Computed values

Se-doped AlAs (F-43m, 6.25% of As sites substituted, 1.4×10²¹ cm⁻³) (periodic array of neutral dopants, at the undoped r2SCAN lattice, no spin-orbit coupling) was studied in TASK on r2SCAN geometries (remark: not checked against measurements), where its calculated band gap of the pristine host equals 2.451 eV.